AlSbSe$_{4}$ [C2/m, No. 12]; r²SCAN+rVV10; Al–Se nearest-neighbor distance 2.57 angstrom; Sb–Se nearest-neighbor distance 2.64 angstrom